First-principles data

Formula; Symmetry; System; Method; Result
Na13Y3C2P2; P4/mmm; -; DFT-r2SCAN; average volume per atom 32 Å³ per atom
HfMoTc2; Fm-3m; -; DFT-PBEsol; resistivity ρ at 300 K 13 micro-ohm cm
Na1 P2 Sb1 Se6; P2_1/c; -; r2SCAN+rVV10; magnetic moment 0.0 Bohr magnetons per atom
B4 Mo1 Ti1; Immm; -; DFT-r2SCAN; average volume per atom 9 Å³ per atom
Ag1 Al2; I4/mmm; wavelength: 4000, thickness: 10; DFT-PBEsol; "minimum plasma energy over polarizations 9.24 eV; principal plasma energy ratio ħω_p,mid/ħω_p,max 1; power reflection coefficient at 4000 nm 97 %; −Re(ε)/Im(ε) at a wavelength of 4000 nm 1.96; L* 92; a* value -2"
Br1 Cl1 Nb1 O1; C2; -; r2SCAN+rVV10, at 0 K, by one route; Psp 22.6 μC/cm2
K3SeBr; R3c; -; r2SCAN+rVV10; magnetic moment 0.0 Bohr magnetons per atom
Cs1 O8 P2 Ta1; R-3; -; DFT-r2SCAN; average volume per atom 17 Å³ per atom